Simulation summary

formula; system; method; remark; E_vac(modified) − E_vac(unmodified), each relative to the potential deep in the slab [eV]
Ge(110), H-capped at every top Ge atom, with Cl in place of 0.7 H per nm²; surface unit cell of 1.36 nm²; rev-vdW-DF2//r2SCAN+rVV10; r2SCAN+rVV10 missed its lab check on level shifts; 0.24
Si(111), with one F on each top Si atom, after adsorbing 5.2 F per nm²; 1.15 nm² cell; HSE06//r2SCAN+rVV10; "a rebuilt layer, which a real surface needn't reach; r2SCAN+rVV10 missed its lab check on level shifts"; -0.23